gaseous RuO2H2, name: dihydridodioxoruthenium
functional: ωB97M-V//ωB97X-D3(BJ)
Ru 4d share of the extra electron's orbital in the relaxed anion: 50 %
O 2p share of the extra electron's orbital in the relaxed anion: 48 %
root-mean-square radius of the extra electron's orbital in the relaxed anion: 1.4 Å

gaseous Ru(OMe)3, name: trimethoxoruthenium
functional: ωB97M-V//ωB97X-D3(BJ)
remark: a ground state's spin is unsure
Ru 4d share of the extra electron's orbital in the relaxed anion: 76 %
Ru 5s share of the extra electron's orbital in the relaxed anion: 15 %
O 2p share of the extra electron's orbital in the relaxed anion: 6 %
root-mean-square radius of the extra electron's orbital in the relaxed anion: 1.4 Å

gaseous RuCpH, name: (cyclopentadienyl)hydridoruthenium
functional: ωB97M-V//ωB97X-D3(BJ)
remark: a ground state's spin is unsure
Ru 4d share of the extra electron's orbital in the relaxed anion: 65 %
C 2p share of the extra electron's orbital in the relaxed anion: 29 %
share of the extra electron's orbital in the relaxed anion that lies outside the free atoms' occupied shells: 6 %
root-mean-square radius of the extra electron's orbital in the relaxed anion: 1.8 Å

gaseous Ru(O)H, name: hydridooxoruthenium
functional: ωB97M-V//ωB97X-D3(BJ)
remark: a ground state's spin is unsure
Ru 4d share of the extra electron's orbital in the relaxed anion: 55 %
Ru 5s share of the extra electron's orbital in the relaxed anion: 38 %
root-mean-square radius of the extra electron's orbital in the relaxed anion: 1.7 Å

gaseous RuI2(CO), name: carbonyldiiodoruthenium
functional: ωB97M-V//ωB97X-D3(BJ)
Ru 4d share of the extra electron's orbital in the relaxed anion: 82 %
Ru 5s share of the extra electron's orbital in the relaxed anion: 13 %
root-mean-square radius of the extra electron's orbital in the relaxed anion: 1.3 Å